Calculated properties

orthorhombic Ni5GeP2 (Immm); HSE06; calculated VBM–CBM gap: 0.00 eV
cubic Ba2ZrVS6 (Fm-3m); HSE06; calculated VBM–CBM gap: 0.00 eV
orthorhombic PdCu2Au (Pmmn); r2SCAN; calculated VBM–CBM gap: 0.00 eV
monoclinic B3AsO6 (C2); HSE06; calculated VBM–CBM gap: 6.15 eV
monoclinic K3Ca2US6 (C2/m); r2SCAN+rVV10; calculated VBM–CBM gap: 1.49 eV
monoclinic Sc4BBr3Cl2 (C2/m); HSE06; calculated VBM–CBM gap: 0.00 eV
Th2N2Se (P-3m1); HSE06; calculated VBM–CBM gap: 2.34 eV
Na3ScPu2Te6 (C2/m); HSE06; calculated VBM–CBM gap: 1.67 eV
monoclinic RbBaAsS4 (P21/m); HSE06; calculated VBM–CBM gap: 2.92 eV
Pd12Sn3Te (P4/mmm); r2SCAN; calculated VBM–CBM gap: 0.00 eV
cubic TaMoZn4 (F-43m); r2SCAN; calculated VBM–CBM gap: 0.00 eV
orthorhombic Y2HfO5 (Cmcm); HSE06; calculated VBM–CBM gap: 5.79 eV
monoclinic CsTlAgBr6 (C2); HSE06; calculated VBM–CBM gap: 1.23 eV
tetragonal Tl2CrBr4 (I4/mmm); HSE06; calculated VBM–CBM gap: 0.17 eV
Ca4GeP4 (P42/nmc); HSE06; calculated VBM–CBM gap: 0.80 eV
tetragonal Na6CrCl8 (I4/mmm); HSE06; calculated VBM–CBM gap: 3.15 eV